First-principles data

When Cs2CaP2O6 in R-3m is calculated with DFT-r2SCAN, the energy above the ground-state hull is 9 meV/atom, the cohesive energy of the solid is 5.10 eV per atom and the mass per unit volume is 4.27 g cm⁻³.